DFT results

1. GaInLa6Mn2S14 (P3): PBEsol+DMFT (remark: not the ground state) largest lasting moment of a d shell in the paramagnet 4.709 μB, largest instantaneous moment of a d shell 4.740 μB
2. perovskite CrO3Sc, (001)-oriented surface, 10.0 Å thick film: PBEsol+DMFT (remark: not the ground state) largest lasting moment of a d shell in the paramagnet 2.874 μB, largest instantaneous moment of a d shell 3.027 μB
3. MoBr4 (C2/m): PBEsol+DMFT largest lasting moment of a d shell in the paramagnet 0.810 μB, largest instantaneous moment of a d shell 1.882 μB
4. LaVOSe2 (C2/m), Co substituting for V (12-fold site), 1 in 6: PBEsol+DMFT largest lasting moment of a d shell in the paramagnet 2.428 μB, largest instantaneous moment of a d shell 2.515 μB
5. GeIr3Si2Ti3 (P-6): PBEsol+DMFT largest lasting moment of a d shell in the paramagnet 0.151 μB, largest instantaneous moment of a d shell 1.599 μB, mass enhancement of the quasiparticles 1.135
6. Co3Nb, (0001) thin film, around 14 angstroms thick, outermost cobalt swapped out for iridium: PBEsol+DMFT largest lasting moment of a d shell in the paramagnet 0.301 μB, largest instantaneous moment of a d shell 1.733 μB, mass enhancement of the quasiparticles 1.407
7. Co4NiPt (P6/mmm): PBEsol+DMFT largest lasting moment of a d shell in the paramagnet 1.158 μB, largest instantaneous moment of a d shell 1.739 μB, mass enhancement of the quasiparticles 2.866
8. perovskite CaNbO3, (001)-oriented surface, 5.5 Å thick film: PBEsol+DMFT largest lasting moment of a d shell in the paramagnet 0.335 μB, largest instantaneous moment of a d shell 1.481 μB, mass enhancement of the quasiparticles 1.406
9. MoCo6Al (P-6m2), neutral Co vacancy (site 2 of 2), 24-atom cell: PBEsol+DMFT largest lasting moment of a d shell in the paramagnet 0.394 μB, largest instantaneous moment of a d shell 1.785 μB
10. C8Mg15Pd (F-43m): PBEsol+DMFT largest lasting moment of a d shell in the paramagnet 0.041 μB, largest instantaneous moment of a d shell 0.555 μB
11. C15 Co2Ta (Fd-3m): PBEsol+DMFT largest lasting moment of a d shell in the paramagnet 0.273 μB, largest instantaneous moment of a d shell 1.498 μB
12. TaFeIrAl (I-4m2), Sn substituting for Al, 1 in 8: PBEsol+DMFT largest lasting moment of a d shell in the paramagnet 1.412 μB, largest instantaneous moment of a d shell 2.013 μB
13. Cr3N7Ti2Zr2 (R3m), carbon at the nitrogen position (C_{N}) (site 1 of 7), with 4.76% carbon: PBEsol+DMFT largest lasting moment of a d shell in the paramagnet 2.622 μB, largest instantaneous moment of a d shell 2.914 μB
14. S4SnV (P21/c), (001)-oriented surface, 12.4 Å thick film: PBEsol+DMFT largest lasting moment of a d shell in the paramagnet 2.035 μB, largest instantaneous moment of a d shell 2.490 μB
15. Cr3N2 (R-3c), (0001)-oriented surface, 7.1 Å thick film: PBEsol+DMFT largest lasting moment of a d shell in the paramagnet 0.639 μB, largest instantaneous moment of a d shell 2.107 μB, mass enhancement of the quasiparticles 1.671
16. Co4Ga3Sn (R-3m): PBEsol+DMFT largest lasting moment of a d shell in the paramagnet 0.349 μB, largest instantaneous moment of a d shell 1.383 μB
17. chalcostibite CuS2Sb, chromium at the copper position (Cr_{Cu}), 1 in every 8 substituted: PBEsol+DMFT largest lasting moment of a d shell in the paramagnet 4.588 μB, largest instantaneous moment of a d shell 4.636 μB
18. Zr4MoIn3 (P4/mmm), Ta substituting for Zr (13-fold site), 1 in 16: PBEsol+DMFT largest lasting moment of a d shell in the paramagnet 0.063 μB, largest instantaneous moment of a d shell 1.687 μB
19. PbSe2 (I4/mcm), titanium at the lead position (Ti_{Pb}), 1 in every 8 substituted: PBEsol+DMFT largest lasting moment of a d shell in the paramagnet 1.710 μB, largest instantaneous moment of a d shell 2.109 μB
20. 2H-WSe2 (P63/mmc), Rh substituting for W, 12.5% Rh: PBEsol+DMFT largest lasting moment of a d shell in the paramagnet 0.119 μB, largest instantaneous moment of a d shell 1.287 μB
21. CrNiRh2 (P4/mmm): PBEsol+DMFT largest lasting moment of a d shell in the paramagnet 2.285 μB, largest instantaneous moment of a d shell 2.975 μB
22. trirutile O6Ta2V, bismuth at the vanadium position (Bi_{V}), 1 in every 4 substituted: PBEsol+DMFT (remark: not the ground state) largest lasting moment of a d shell in the paramagnet 2.894 μB, largest instantaneous moment of a d shell 2.991 μB
23. wurtzite-derived N3PZn2, nickel at the phosphorus position (Ni_{P}), with 12.5% nickel: PBEsol+DMFT largest lasting moment of a d shell in the paramagnet 0.562 μB, largest instantaneous moment of a d shell 1.282 μB
24. Ga2LiRh (Fm-3m): PBEsol+DMFT largest lasting moment of a d shell in the paramagnet 0.053 μB, largest instantaneous moment of a d shell 1.132 μB